| compound | symmetry | case | method | remark | result |
|---|---|---|---|---|---|
| As₄Ga₇N₃ | R3, No. 146 | S replacing N, 1 in 6 | PBEsol | - | substitution energy E_sub 0.0 eV |
| CeN | Fm-3m | neutral Ce vacancy, 32-atom cell | OFR2 | - | mean density of states in a window of roughly ±0.4 eV centred on EF 1.096 states/eV per atom; spin polarization near the Fermi level 37.55 %; maximum site-projected spin moment 0.472 Bohr magnetons |
| CaGa₂PdPt (100) surface | P4/nmm, No. 129 | 8.2 Å film | HSE06 | doubtful: it includes the strain energy of another functional's geometry | surface formation energy 1.1 J/m^2 |
| As₂CuY | C2/m, No. 12 | Sb replacing As (4-fold site), 1 in 16 | MS1 | doubtful: the cells may differ in a second way, such as a distortion that only some of them made, so their differences needn't come from the stated change | mean density of states in a window of roughly ±0.4 eV centred on EF 0.184 states/eV per atom |
| MgLa2SiO6 | I4/m | - | WC | - | conduction-band effective mass 0.58 m_0 |
| Au5Ag7 | Pmm2 | neutral Ag vacancy (site 4 of 5), 36-atom cell | HSE06 | - | mean density of states in a window of roughly ±0.4 eV centred on EF 0.237 states/eV per atom |
| In4Hf3O12 | P1 | - | r2SCAN | doubtful | mh* (harmonic average over directions) 2.459 m_0 |
| C₂CrMo₃N₂ | P3m1, No. 156 | - | SevenNet-l3i5 (machine-learned potential) | - | lowest zone-center optical phonon frequency (negative if imaginary) 41.91 cm⁻¹ |
| Ba₃LaO₈RuZn | Amm2, No. 38 | - | PBEsol | - | net spin moment 0.2 μB per atom |
| H₂O₁₃Ti₆ | C2/m, No. 12 | neutral vacant H site, 42-atom cell, from the pure elements | r²SCAN+D3(BJ) | doubtful: it includes the strain energy of another functional's geometry | E_f 3.2 eV |
| Ge₅S₂Se₂Te | Cm, No. 8 | neutral Te antisite on the Se site (site 2 of 2), 30-atom cell | PBEsol | - | avg. 1NN radial relaxation around the defect (+ outward, − inward) 0.085 Å; maximum atomic displacement in the host lattice 0.142 Å |
| CsF₆KSi | F-43m, No. 216 | - | PBEsol | - | static k value 10 |